First-principles data

According to LAK on r2SCAN geometries, an O atom (bonded to 2 In, 1 Ga and 1 Zn; 2.72 Å from the defect) at an O vacancy holding one H (charge -1; as H on metal; the missing O was bonded to 3 In and 1 Zn; nearest metals Zn at 1.6 Å, In at 2.0 Å, In at 2.3 Å, In at 2.5 Å and Ga at 3.6 Å) in InGaZnO4 in the amorphous phase (remark: such values missed their lab check; a learned potential made the glass; metals trap two of the electrons, and in HSE06 such forms are almost never as stable as charge +1) has a ¹⁷O C_Q of 2.30 MHz. At the r2SCAN with semicore states level, an O atom (bonded to 1 In and 3 Ga at 1.85 to 2.29 Å) in a-In-Ga-O (cation ratio In:Ga = 1:5) (defect-free, quenched sample 2) (remark: such values missed their lab check; a learned potential made the glass) shows a ¹⁷O C_Q of -4.02 MHz. At the LAK on r2SCAN geometries level, an O atom (bonded to 3 In and 1 Zn; 2.53 Å from the defect) at interstitial H (charge -1; as a hydroxyl; nearest metals In at 2.6 Å, In at 2.7 Å, In at 3.0 Å, In at 3.0 Å and In at 3.1 Å) in amorphous indium gallium zinc oxide with an atomic ratio of In:Ga:Zn = 3:1:2 (remark: such values missed their lab check; a learned potential made the glass; the structure isn't a minimum in HSE06; it may ionize in a larger cell; metals trap two of the electrons, and in HSE06 such forms are almost never as stable as charge +1; includes a lasting rearrangement of the glass) shows a ¹⁷O C_Q of -1.35 MHz. At the HSE06 on r2SCAN geometries level, an O atom (bonded to 1 In and 2 Ga at 1.86 to 2.16 Å) in a-In-Ga-O (cation ratio In:Ga = 1:2) (defect-free, quenched sample 1) (remark: such values missed their lab check; a learned potential made the glass) shows a ¹⁷O C_Q of 5.57 MHz.